r2SCAN with semicore states run on Ga2O3 with an amorphous structure, O atom (bonded to 3 Ga at 1.87 to 1.98 Å), sample 4, generated by quenching, no defect introduced (remark: such values missed their lab check; a learned potential made the glass) finished: nuclear quadrupole coupling constant C_Q of ¹⁷O = 4.95 MHz
HSE06 on r2SCAN geometries run on amorphous InGaZnO4 of low density (5.53 g/cm³), O atom (bonded to 1 Ga and 3 Zn; 3.05 Å from the defect) at an O vacancy holding two H (charge +2; as one H on metal and a hydroxyl; the missing O was bonded to 1 In, 1 Ga and 1 Zn; nearest metals Zn at 1.9 Å, In at 2.1 Å, Ga at 2.7 Å, Zn at 3.4 Å and Zn at 3.4 Å) (remark: such values missed their lab check; a learned potential made the glass) finished: nuclear quadrupole coupling constant C_Q of ¹⁷O = -2.70 MHz
LAK on r2SCAN geometries run on a-In–Ga–Zn–O with cation ratio In:Ga:Zn = 1:2:1, O atom (bonded to 2 In and 1 Ga; 3.29 Å from the defect) at interstitial H (charge -1; as H on metal; nearest metals Zn at 1.6 Å, Ga at 1.8 Å, In at 3.1 Å, Ga at 3.2 Å and Ga at 3.2 Å) (remark: such values missed their lab check; a learned potential made the glass; usually not the lowest form at this charge) finished: nuclear quadrupole coupling constant C_Q of ¹⁷O = 4.76 MHz
r²SCAN run on amorphous InZnO_x (In/Zn = 5/1), O atom (bonded to 4 In; 3.26 Å from the defect) at interstitial H (charge -1; as a hydroxyl; nearest metals Zn at 2.4 Å, Zn at 2.5 Å, In at 2.7 Å, In at 2.7 Å and In at 3.5 Å) (remark: such values missed their lab check; a learned potential made the glass; it may ionize in a larger cell; metals trap two of the electrons, and in HSE06 such forms are almost never as stable as charge +1; includes a lasting rearrangement of the glass) finished: nuclear quadrupole coupling constant C_Q of ¹⁷O = -2.91 MHz, η (EFG) = 0.42
r²SCAN run on amorphous GaZnO_x (Ga/Zn = 5/1), O atom (bonded to 3 Ga at 1.84 to 2.07 Å), sample 2, generated by quenching, no defect introduced (remark: such values missed their lab check; a learned potential made the glass) finished: nuclear quadrupole coupling constant C_Q of ¹⁷O = 5.40 MHz, η (EFG) = 0.54
r²SCAN run on amorphous InZnO_x (In/Zn = 2/1), O atom (bonded to 2 In and 1 Zn; 3.48 Å from the defect) at an O vacancy (charge 0; the missing O was bonded to 3 In and 1 Zn; nearest metals In at 1.7 Å, Zn at 1.8 Å, In at 2.2 Å, In at 3.0 Å and In at 3.3 Å) (remark: such values missed their lab check; a learned potential made the glass; it may ionize in a larger cell) finished: nuclear quadrupole coupling constant C_Q of ¹⁷O = 3.02 MHz, η (EFG) = 0.24
r²SCAN run on a-In–Ga–Zn–O with cation ratio In:Ga:Zn = 1:3:6, O atom (bonded to 1 In, 1 Ga and 1 Zn; 3.13 Å from the defect) at an O vacancy holding one H (charge -1; as H on metal; the missing O was bonded to 1 In, 1 Ga and 1 Zn; nearest metals Ga at 2.1 Å, Zn at 2.3 Å, Zn at 3.1 Å, In at 3.4 Å and Zn at 3.5 Å) (remark: such values missed their lab check; a learned potential made the glass; it may ionize in a larger cell; metals trap two of the electrons, and in HSE06 such forms are almost never as stable as charge +1) finished: nuclear quadrupole coupling constant C_Q of ¹⁷O = 3.92 MHz, η (EFG) = 0.77
LAK on r2SCAN geometries run on amorphous In-Ga-Zn oxide (In:Ga:Zn = 1:1:4), O atom (bonded to 2 Ga and 2 Zn at 1.87 to 2.25 Å), defect-free, quenched sample 2 (remark: such values missed their lab check; a learned potential made the glass) finished: nuclear quadrupole coupling constant C_Q of ¹⁷O = 3.82 MHz
r²SCAN run on a-In–Ga–Zn–O with cation ratio In:Ga:Zn = 1:4:1, O atom (bonded to 1 In and 2 Ga; 2.86 Å from the defect) at an O vacancy holding two H (charge 0; as two H on metals; the missing O was bonded to 1 In and 2 Ga; nearest metals Ga at 2.1 Å, Ga at 2.4 Å, In at 2.5 Å, Ga at 2.9 Å and Ga at 3.3 Å) (remark: such values missed their lab check; a learned potential made the glass) finished: nuclear quadrupole coupling constant C_Q of ¹⁷O = 5.85 MHz, η (EFG) = 0.60
HSE06 on r2SCAN geometries run on amorphous In-Ga oxide (In:Ga = 3:1), O atom (bonded to 2 In and 1 Ga; 3.90 Å from the defect) at interstitial H (charge -1; as a hydroxyl; nearest metals In at 2.6 Å, In at 2.7 Å, In at 2.8 Å, In at 2.9 Å and In at 3.1 Å) (remark: such values missed their lab check; a learned potential made the glass; it may ionize in a larger cell; metals trap two of the electrons, and in HSE06 such forms are almost never as stable as charge +1) finished: nuclear quadrupole coupling constant C_Q of ¹⁷O = 5.72 MHz
HSE06 on r2SCAN geometries run on a-In–Ga–Zn–O with cation ratio In:Ga:Zn = 1:3:2, O atom (bonded to 1 In, 1 Ga and 1 Zn; 2.68 Å from the defect) at interstitial H (charge +1; as a hydroxyl; nearest metals Ga at 2.5 Å, Ga at 2.6 Å, In at 2.9 Å, In at 3.3 Å and Zn at 3.5 Å) (remark: such values missed their lab check; a learned potential made the glass) finished: nuclear quadrupole coupling constant C_Q of ¹⁷O = 5.46 MHz
r²SCAN run on amorphous In-Ga-Zn oxide (In:Ga:Zn = 3:1:1), O atom (bonded to 3 In and 1 Ga; 3.31 Å from the defect) at an O vacancy (charge 0; the missing O was bonded to 2 In and 2 Zn; nearest metals In at 1.8 Å, Zn at 2.0 Å, Zn at 2.1 Å, In at 2.4 Å and Zn at 3.2 Å) (remark: such values missed their lab check; a learned potential made the glass) finished: nuclear quadrupole coupling constant C_Q of ¹⁷O = -1.19 MHz, η (EFG) = 0.87
r2SCAN with semicore states run on amorphous In-Ga oxide (In:Ga = 1:2), O atom (bonded to 2 In and 1 Ga at 1.93 to 2.15 Å), defect-free, quenched sample 1 (remark: such values missed their lab check; a learned potential made the glass) finished: nuclear quadrupole coupling constant C_Q of ¹⁷O = -2.98 MHz
HSE06 on r2SCAN geometries run on amorphous InZnO_x (In/Zn = 1/1), O atom (bonded to 3 In and 1 Zn; 3.03 Å from the defect) at interstitial H (charge +1; as a hydroxyl; nearest metals Zn at 2.4 Å, In at 2.5 Å, Zn at 2.6 Å, In at 2.7 Å and Zn at 2.7 Å) (remark: such values missed their lab check; a learned potential made the glass; includes a lasting rearrangement of the glass; the sign means little, as η is near 1) finished: nuclear quadrupole coupling constant C_Q of ¹⁷O = -3.08 MHz
r²SCAN run on amorphous In-Ga oxide (In:Ga = 2:1), O atom (bonded to 2 In and 1 Ga at 1.98 to 2.14 Å), defect-free, quenched sample 2 (remark: such values missed their lab check; a learned potential made the glass) finished: nuclear quadrupole coupling constant C_Q of ¹⁷O = 4.23 MHz, η (EFG) = 0.41
HSE06 on r2SCAN geometries run on amorphous In-Ga-Zn oxide (In:Ga:Zn = 5:1:3), O atom (bonded to 2 In, 1 Ga and 1 Zn; 3.59 Å from the defect) at an O vacancy holding one H (charge -1; as H on metal; the missing O was bonded to 2 In, 1 Ga and 1 Zn; nearest metals In at 1.8 Å, In at 1.9 Å, In at 2.7 Å, In at 3.3 Å and Ga at 3.6 Å) (remark: such values missed their lab check; a learned potential made the glass; it may ionize in a larger cell; metals trap two of the electrons, and in HSE06 such forms are almost never as stable as charge +1) finished: nuclear quadrupole coupling constant C_Q of ¹⁷O = 2.58 MHz
LAK on r2SCAN geometries run on amorphous InZnO_x (In/Zn = 1/3), O atom (neighbours In at 2.13 Å (which has 6 O), In at 2.15 Å (6 O), In at 2.16 Å (6 O), Zn at 2.28 Å (3 O); 3.62 Å from the defect) at an O vacancy (charge 0; the missing O was bonded to 1 In and 3 Zn; nearest metals Zn at 1.7 Å, Zn at 1.9 Å, In at 2.2 Å, Zn at 2.4 Å and Zn at 3.1 Å) (remark: such values missed their lab check; a learned potential made the glass; it may ionize in a larger cell) finished: nuclear quadrupole coupling constant C_Q of ¹⁷O = 3.14 MHz, η (EFG) = 0.39
r²SCAN run on amorphous In-Ga-Zn oxide (In:Ga:Zn = 3:1:2), O atom (bonded to 4 In; 3.11 Å from the defect) at an O vacancy holding one H (charge +1; as H on metal; the missing O was bonded to 3 In and 1 Zn; nearest metals Zn at 2.0 Å, In at 2.2 Å, In at 2.5 Å, In at 2.5 Å and In at 3.6 Å) (remark: such values missed their lab check; a learned potential made the glass) finished: nuclear quadrupole coupling constant C_Q of ¹⁷O = 2.21 MHz, η (EFG) = 0.40
LAK on r2SCAN geometries run on amorphous In-Ga-Zn oxide (In:Ga:Zn = 2:3:1), O atom (bonded to 2 Ga and 1 Zn; to 2 Ga and 2 Zn without the defect; 2.46 Å from the defect) at an O vacancy holding one H (charge +1; as H on metal; the missing O was bonded to 1 In, 2 Ga and 1 Zn; nearest metals Ga at 2.0 Å, Ga at 2.2 Å, Zn at 2.2 Å, In at 2.6 Å and Ga at 2.9 Å) (remark: such values missed their lab check; a learned potential made the glass; includes a lasting rearrangement of the glass) finished: nuclear quadrupole coupling constant C_Q of ¹⁷O = 5.89 MHz
r2SCAN with semicore states run on amorphous InGaO_x (In/Ga = 1/5), O atom (bonded to 3 Ga at 1.84 to 1.98 Å) (the 2nd highest in coupling of 4 such), sample 1, generated by quenching, no defect introduced (remark: such values missed their lab check; a learned potential made the glass) finished: nuclear quadrupole coupling constant C_Q of ¹⁷O = 6.16 MHz
r2SCAN with semicore states run on a-In–Ga–Zn–O with cation ratio In:Ga:Zn = 3:2:1, O atom (bonded to 2 Ga and 1 Zn at 1.83 to 2.03 Å), sample 2, generated by quenching, no defect introduced (remark: such values missed their lab check; a learned potential made the glass) finished: nuclear quadrupole coupling constant C_Q of ¹⁷O = 5.24 MHz
r2SCAN with semicore states run on amorphous In-Ga-Zn oxide (In:Ga:Zn = 4:2:3), O atom (bonded to 3 In at 2.07 to 2.16 Å), defect-free, quenched sample 6 (remark: such values missed their lab check; a learned potential made the glass) finished: nuclear quadrupole coupling constant C_Q of ¹⁷O = 4.99 MHz
r²SCAN run on amorphous In-Ga-Zn oxide (In:Ga:Zn = 1:1:2), O atom (bonded to 2 In and 2 Zn at 2.03 to 2.20 Å), defect-free, quenched sample 4 (remark: such values missed their lab check; a learned potential made the glass; the sign means little, as η is near 1) finished: nuclear quadrupole coupling constant C_Q of ¹⁷O = -1.68 MHz, η (EFG) = 0.99
LAK on r2SCAN geometries run on a-In–Ga–Zn–O with cation ratio In:Ga:Zn = 2:1:2, O atom (bonded to 1 In and 2 Ga; to 2 In and 2 Ga without the defect; 3.32 Å from the defect) at an O vacancy (charge +2; the missing O was bonded to 2 In, 1 Ga and 1 Zn; nearest metals Zn at 1.9 Å, Ga at 2.0 Å, In at 2.4 Å, In at 2.6 Å and Ga at 3.3 Å) (remark: such values missed their lab check; a learned potential made the glass) finished: nuclear quadrupole coupling constant C_Q of ¹⁷O = 4.32 MHz